| compound | space group | case | experimental value | theory | result |
|---|---|---|---|---|---|
| cubic aluminum fluoride | No. 221 | - | AlF3 (R-3c): cohesive energy = 5.35 eV per atom (heats of formation); AlF3 (trigonal, R-3c): density = 3.1 g/cm³ | r²SCAN+rVV10 | density 3.02 g/cm³; energy above competing phases 18 meV/atom; cohesive energy 5.49 eV/atom |
| trigonal N3Sc2Y | No. 164 | - | - | HSE06 | calculated band gap 0.90 eV |
| ilmenite-type ZnGeO3 | R-3 | - | - | PBEsol | energy of formation -1.65 eV per atom |
| cubic In2NZr3 | No. 213 | - | - | r2SCAN | energy of formation -0.86 eV per atom |
| BaLaGaO4 | P212121 | - | - | HSE06 | calculated band gap 5.70 eV |
| trigonal Bi2Ge2S5 | No. 164 | - | - | r²SCAN+rVV10 | bulk modulus 42 GPa |
| monoclinic calcium metasilicate | No. 14 | - | - | r2SCAN | net moment 0.00 μB per atom |
| antifluorite magnesium silicide | - | - | - | r2SCAN | lattice thermal conductivity in its best direction at 300 K by the Boltzmann equation in r2SCAN 12.43 W/(m K); share of the lattice thermal conductivity in r2SCAN at 300 K that is left in grains of 50 nm 57.9 % |
| MoPt2-type Pt2V | - | - | - | r2SCAN | spin polarisation of the current, negative for the minority spin 0.00 %; lowest plasma frequency of any direction 3.11 eV; highest plasma frequency of any direction 5.49 eV; resistivity times mean free path 14.2 10⁻¹⁶ Ω m²; resistivity times mean free path, along the best axis 9.9 10⁻¹⁶ Ω m²; resistivity times mean free path, along the worst axis 22.1 10⁻¹⁶ Ω m² |
| tetragonal BeHgSe2 | No. 122 | - | - | r2SCAN | lattice thermal conductivity along a at 300 K by the Boltzmann equation in r2SCAN 1.55 W/(m K); lattice thermal conductivity along b at 300 K by the Boltzmann equation in r2SCAN 1.55 W/(m K); lattice thermal conductivity along c at 300 K by the Boltzmann equation in r2SCAN 1.41 W/(m K); free path beyond which half of the heat is carried at 300 K by the Boltzmann equation in r2SCAN 68.0 nm; mean lattice thermal conductivity with one isotope of each element at 300 K by the Boltzmann equation in r2SCAN 1.51 W/(m K); share of the heat-carrying phonons' scattering that is by four-phonon collisions at 300 K by the Boltzmann equation in r2SCAN 26.9 % |
| cubic Cs4I6Mg | No. 229 | - | - | r²SCAN+rVV10 | volume 55.7 Å³ per atom |
| cubic CuF6K2Li | No. 225 | temperature: 300 | - | Boltzmann equation in the hybrid HSE06 | mean width of the phonons, as a share of their frequency, at 300 K by the Boltzmann equation in HSE06 11.91 % |
| monoclinic AgGaSe3Zn | No. 8 | - | - | HSE06 | energy of formation -0.66 eV per atom |
| monoclinic lead hydroxychloride | No. 12 | - | - | r²SCAN+rVV10 | bulk modulus 38 GPa |
| LaZnPO | P4/nmm | - | - | HSE06 | least vertical distance from the electrons' band to the next, near its edge, in HSE06, up to 5 eV 0.52 eV |
| tetragonal Co2FeMn | No. 123 | - | - | OFR2 | density 8.43 g/cm³; states at Fermi level 0.35 per eV per atom |